Calculated properties

Mo monomer at an A step (square microfacet) on Al(111)
functional: RPBE
remark: the same calculation in r2SCAN+rVV10 missed its lab check on metal adatoms; the adatom is metastable, as it's lower once it enters or rearranges the surface
adsorption energy at the step's foot, from the free atom (negative if bound): -4.107 eV

a single Cu adatom at a close-packed step of Ni(100)
functional: RPBE
remark: the same calculation in r2SCAN+rVV10 missed its lab check on metal adatoms
adsorption energy at the step's foot, from the free atom (negative if bound): -3.100 eV